DFT results

We ran PET-OMat-S (machine-learned potential) on VNbCr2O8 in Pmmm and found that its Voigt–Reuss–Hill shear modulus is 80.92 GPa, its E_Hill is 213.6 GPa, its VRH Poisson's ratio is 0.320, its longitudinal sound speed in the polycrystalline material is 7.989 km/s, its transverse acoustic velocity vT in polycrystalline form is 4.112 km/s and its θD from the mean sound velocity is 618.9 K.
When Al5Co2Ta in I4/mmm (under an applied pressure of 6 GPa) is calculated with EAM (force field) (remark: doubtful: it relaxed to a cell whose proportions differ from the given one's by over 8%), the Voigt–Reuss–Hill shear modulus is 38.94 GPa, the E_Hill is 107.5 GPa, the elastic constant C11 is 175.0 GPa, the elastic constant C12 is 143.9 GPa, the elastic constant C13 is 137.0 GPa and the elastic constant C33 is 164.9 GPa.